First-principles data

## 3C-silicon carbide in F-43m, P atom occupying a Si lattice site, defect charge +1, concentration 1e20 cm⁻³, carrier-phonon scattering not included
r2SCAN + T-matrix and Boltzmann transport results
remark: this method missed its lab check on dopants that give free carriers
lattice thermal conductivity κ_L at 300 K in the mass-only approximation for defect scattering: 499 W/mK

## AlN (aluminum nitride), Ni atom occupying an Al lattice site, neutral charge state, spin moment 3 μ_B, defect density 1×10²⁰ cm⁻³, orientationally averaged
HSE06 (partly with r2SCAN force constants) + T-matrix and Boltzmann transport results
remark: the same calculation in r2SCAN missed its lab check; leaves out scattering by the defect's spin or reorientation
κ_L (300 K, boundary MFP 20 nm): 30.0 W/mK
κ_L (300 K, boundary MFP 100 nm): 64.3 W/mK
κ_L (300 K, boundary MFP 1000 nm): 114 W/mK

## c-boron nitride, Sn atom occupying a B lattice site, defect charge +1, concentration 1e20 cm⁻³, carrier-phonon scattering not included
HSE06 (partly with r2SCAN force constants) + T-matrix and Boltzmann transport results
remark: the same calculation in r2SCAN missed its lab check on dopants that give free carriers; the defect's scattering is probably a little low; from a small supercell, whose images affect the defect strongly
κ_L (300 K, boundary MFP 20 nm): 57.7 W/mK
κ_L (300 K, boundary MFP 100 nm): 140 W/mK
κ_L (300 K, boundary MFP 1000 nm): 231 W/mK

## GaN (gallium nitride), Br atom occupying a N lattice site, defect charge +2, concentration 1e20 cm⁻³, carrier-phonon scattering not included
r2SCAN + T-matrix and Boltzmann transport results
remark: this method missed its lab check on dopants that give free carriers; the defect's scattering is probably a little low
κ_L (⊥ c, 300 K): 98.8 W/mK
c-axis lattice thermal conductivity κ_L at 300 K: 96.6 W/mK

## alpha-alumina, Hf atom occupying an Al lattice site, direction-averaged, q = +1, n_def = 1e20 cm⁻³, carrier-phonon scattering not included
HSE06 (partly with r2SCAN force constants) + T-matrix and Boltzmann transport results
remark: the same calculation in r2SCAN missed its lab check on dopants that give free carriers; may not be converged in the phonon mesh
lattice thermal conductivity κ_L at 300 K in the mass-only approximation for defect scattering: 26.7 W/mK

## MgO (magnesium oxide), Be atom occupying a Mg lattice site, neutral charge state, relaxed off-site Be, defect density 1e20 cm^-3
HSE06 (partly with r2SCAN force constants) + T-matrix and Boltzmann transport results
remark: the same calculation in r2SCAN missed its lab check
lattice thermal conductivity κ_L at 300 K in the mass-only approximation for defect scattering: 52.3 W/mK
lattice thermal conductivity at 300 K with defect scattering from force-constant changes only: 44.3 W/mK

## C (carbon) in Fd-3m, As interstitial defect, defect charge +1, spin moment 2 μ_B, concentration 1·10²⁰ cm⁻³, neglecting scattering by free electrons and holes
r2SCAN + T-matrix and Boltzmann transport results
remark: this method missed its lab check on dopants that give free carriers; leaves out scattering by the defect's spin or reorientation
κ_L (300 K, boundary MFP 20 nm): 56.3 W/mK
κ_L (300 K, boundary MFP 100 nm): 130 W/mK
κ_L (300 K, boundary MFP 1000 nm): 209 W/mK

## cubic boron arsenide, Zn atom occupying a B lattice site, charge state -1, free-carrier scattering neglected
r2SCAN + T-matrix and Boltzmann transport results
remark: this method missed its lab check on dopants that give free carriers
lattice contribution to the thermal conductivity at 300 K with 1 × 10¹⁷ defects per cm³: 1420 W/mK
phonon heat conductivity for 1 × 10¹⁸ defects per cubic centimetre at 300 K: 1200 W/mK
κ_L at 300 K with 1 × 10¹⁹ defects/cm³: 554 W/mK
lattice thermal conductivity at 300 K for a defect concentration of 1 × 10²⁰ cm⁻³: 158 W/mK
phonon heat conductivity for 1 × 10²¹ defects per cubic centimeter at 300 K: 56.1 W/mK